Compound	Symmetry	Case	Theory	E$_{surf}$ [J/m2]
(001) Ti$_{5}$Te$_{4}$ surface	I4/m	3.7 Å film	PET-OMat-S (machine-learned potential)	0.93
CdHg2Zn3Se6	Cm	(010) surface, 6.3 Å film	PBE	0.21